Simulation summary

Task: estimate the GGA-PBEsol result for Ga2OF4 (Cc, no. 9).
Answer: theoretical bandgap 2.65 eV

Task: estimate the HSE06 hybrid DFT result for Ba4SrTiNb2O12 (R-3m, no. 166).
Answer: theoretical minimum direct band gap 3.92 eV

Task: estimate the HSE06 hybrid DFT result for LiMoO2 (P-1, no. 2).
Answer: average volume per atom 9.1 Å³/atom

Task: estimate the Boltzmann equation in r2SCAN+U result for La2Cu2O5 (Pnma, no. 62) (temperature: 300).
Answer: mean phonon Γ/ω (r2SCAN+U, 300 K) 4.0 %